DFT results

Calculations on a neutral C interstitial in Nb3Mo13 (Amm2) (32-atom cell, Mo-rich) with PET-OMat-S (machine-learned potential) yield a formation energy of 0.93 eV.

Calculations on a substitutional vanadium impurity at the Ag site in chalcopyrite AgInS2 (I-42d, No. 122) (25% V substitution) with PBEsol+DMFT yield a largest lasting moment of a d shell in the paramagnet of 3.698 μB and a largest instantaneous moment of a d shell of 3.784 μB.

With SevenNet-l3i5 (machine-learned potential), we obtain for a (010)-oriented monoclinic K1 N1 O2 surface (P2_1/c, No. 14) (9.5 Å thin film) a surface energy of 0.24 J/m².

Calculations on cubic Ba1 O3 Sc1 (Pm-3m, No. 221) with r²SCAN+SOC yield a density of states within about 0.4 eV of the Fermi level of 1.007 states/eV per atom.

With r²SCAN+SOC, we obtain for rhombohedral C1 Mo2 (R-3m, No. 166) a density of states within about 0.2 eV of the Fermi level of 0.518 states/eV per atom and a mean Fermi velocity of 5.562 10⁵ m/s.

With HSE06, we obtain for the (100) surface of AgCuIn2Te4 (I-42m) (9.5 Å film) a surface energy of 0.64 J/m².

With optB88-vdW, we obtain for tetragonal Hf1 P2 Sc2 (P4/mbm, No. 127) a calculated band gap of 0.00 eV.

Calculations on a substitutional Ni impurity at the Pd site (NiPd) (next to 4 Mg and 8 Pd) in tetragonal Co1 Mg1 Pd6 (P4/mmm, No. 123) (sublattice concentration 1/24) with HSE06 yield a density of states within about 0.4 eV of the Fermi level of 0.497 states/eV per atom, a spin polarisation near the Fermi level of -38.41 %, a net spin moment of the cell of 15.75 μB and a largest spin moment on one atom of 2.564 μB.

With r²SCAN, we obtain for a (001)-oriented orthorhombic La5 Mg6 Sr1 surface (Immm, No. 71) (8.4 Å thin film) a work function of 3.33 eV.

Calculations on the neutral Ge vacancy (VGe) (site 2 of 7) in rhombohedral Ge7 Si2 Sn5 (R3m, No. 160) (42-atom supercell) with rev-vdW-DF2 (remark: doubtful: a label or description may not fit the structure that was computed) yield a density of states within about 0.4 eV of the Fermi level of 0.211 states/eV per atom.

Calculations on a substitutional Ru impurity at the Nb site (RuNb) in ilmenite LiNbO3 (sublattice concentration 1/8) with HSE06 yield a calculated widest gap near the Fermi level of 3.134 eV, a calculated gap between filled and empty levels of 3.134 eV, a net spin moment of the cell of 3 μB and a largest spin moment on one atom of 1.722 μB. When undoped LiNbO3 (R3c) is measured, the band gap is 4.0 eV (approximate).

Calculations on a (11-20)-oriented trigonal Ca1 O6 Sn1 Te1 surface (P312, No. 149) (7.9 Å thin film) with HISS yield an electron affinity of 4.69 eV.

With r²SCANh, we obtain for hexagonal Se1 Te3 W2 (P-6m2, No. 187) a calculated widest gap near the Fermi level of 0.717 eV and a calculated gap between filled and empty levels of 0.717 eV.

Calculations on a (001)-oriented monoclinic Bi1 O4 Y1 surface (P2/c, No. 13) (10.9 Å thin film) with LDA yield an electron affinity of 6.54 eV.

With r²SCAN+D3(BJ)+SOC, we obtain for a (110)-oriented orthorhombic Cu1 Mg2 Y2 surface (Ibam, No. 72) (11.5 Å thin film) a work function of 3.39 eV.

Calculations on the neutral Na vacancy (VNa) (site 1 of 2) in rhombohedral Bi1 I6 Na2 Tl1 (R3, No. 146) (30-atom supercell) with DD-r²SCANH yield a calculated gap between filled and empty levels of 0.000 eV.

Calculations on the neutral Hg self-interstitial (Hg_i) in monoclinic Cd1 Hg3 S5 Zn1 (Cm, No. 8) (30-atom simulation cell, with respect to the elemental phases) with r²SCAN+D3(BJ)-ATM yield a formation energy of 1.53 eV.

With MS-B86bl, we obtain for a neutral H interstitial (H_i) in cubic In6 Zr1 (Fm-3m, No. 225) (In-rich case, periodic cell with 28 atoms) (remark: doubtful: it includes the strain energy of another functional's geometry) a formation energy of 0.77 eV.

Calculations on the (110) surface of IrGe (Pnma) (9.0 Å film) with MS0 yield a density of states within about 0.2 eV of the Fermi level of 0.484 states/eV per atom.

Calculations on rhombohedral As1 In4 S4 Sb3 Sn4 (R3m, No. 160) with HSE06 yield a calculated band gap of 0.00 eV.

Calculations on a substitutional Lu impurity at the Sc site (LuSc) in hexagonal Ge3 La3 Sc2 (P6_3/mcm, No. 193) (sublattice concentration 1/8) with r²SCAN yield a density of states within about 0.4 eV of the Fermi level of 0.966 states/eV per atom.

With vdW-DF2, we obtain for a (0001)-oriented rhombohedral Co2 Nb1 Ni1 surface (R-3m, No. 166) (18.5 Å thin film) a net magnetic moment of 0.20 μB per atom.

Calculations on a (001)-oriented monoclinic Ge3 Si3 Ta2 Ti1 surface (C2, No. 5) (20.0 Å thin film) with r²SCAN yield a mean distance to the nearest neighbour of 2.595 Å, a distance between the film's outermost nuclei of 18.10 Å and a shortest distance between two atoms of 2.524 Å.

With r²SCAN+rVV10, we obtain for the neutral Pt vacancy (VPt) (site 3 of 4) in monoclinic Pt4 S1 Se4 Te3 (Pm, No. 6) (24-atom supercell) a mean outward shift of the defect site's first shell of neighbours of -0.086 Å and a largest shift of a host atom of 0.608 Å.

Calculations on a (001)-oriented alpha-NaVO3 surface (11.1 Å thin film) with HISS (remark: doubtful: it includes the strain energy of another functional's geometry) yield a surface energy of 0.48 J/m².

With optPBE-vdW, we obtain for the neutral Co vacancy (VCo) (next to 6 Co and 6 Pd) in hexagonal Co2 Pd1 (P-62m, No. 189) (Pd-rich case, periodic cell with 36 atoms) (remark: doubtful: it includes the strain energy of another functional's geometry) a formation energy of 1.57 eV.

With HSE06, we obtain for a (010)-oriented orthorhombic Au1 Ca4 N2 Sn1 surface (Amm2, No. 38) (8.7 Å thin film) a work function of 3.10 eV.

With AM05, we obtain for a (11-20)-oriented rhombohedral Au4 In1 Mg1 Sc2 surface (R-3m, No. 166) (9.4 Å thin film) a density of states within about 0.2 eV of the Fermi level of 0.639 states/eV per atom.

With PBEsol, we obtain for trigonal Co1 Ir1 O6 Sr1 (P312, No. 149) a lattice constant a of 5.050 Å, a lattice constant c of 5.222 Å, a density of 6.259 g/cm³, a mean distance to the nearest neighbour of 1.927 Å and a shortest distance between two atoms of 1.846 Å.

With r²SCAN, we obtain for orthorhombic Sb1 Sc2 Se1 (Pnma, No. 62) a calculated band gap of 0.00 eV.

Calculations on P substituting for N (site 1 of 2) in Zr4N3 (P-1) (1 in 12) with PBEsol yield a substitution energy of 2.63 eV.

With r²SCAN+rVV10, we obtain for a neutral H interstitial (H_i) in trigonal Au3 C6 K1 N6 Ni1 (P312, No. 149) (34-atom supercell) (remark: doubtful: the moment doesn't fit the electron count, so bands are partly filled on this k-mesh) a net spin moment of the cell of 3.117 μB and a largest spin moment on one atom of 1.697 μB.